HSE06 predicts that a substitutional Sn impurity at the Ga site (Sn(Ga)) (6-fold site) in orthorhombic Ga2GeO5 in No. 58 (1-in-8 replacement) (remark: doubtful: it includes the strain energy of another functional's geometry) has a substitutional energy of 2.85 eV.

PET-OMat-S (machine-learned potential) gives a substitutional Co impurity at the Rh site (Co(Rh)) in monoclinic Rh2Ir7La3 in No. 12 (1-in-6 replacement) a substitutional energy of 0.39 eV.